Computed values

Tb$_2$TeSe$_2$ (Immm, orthorhombic) / r2SCAN+rVV10 (remark: 4f moments left out) / magnetization M 0.00 μB/atom